DFT results

We ran vdW-DF2 on PbF2 (Fm-3m) and found that its computed least direct gap is 4.58 eV. Experiment gives it a band gap of 5.0 eV (CaF2 type, approximate).
When Nb3Se5Cl7 (P21/m) (on the r2SCAN+rVV10 structure) is calculated with DD-RSH-CAM with spin-orbit coupling, the computed least direct gap is 2.69 eV. Experimentally, it has a band gap of 1.49 eV (monoclinic, 300 K).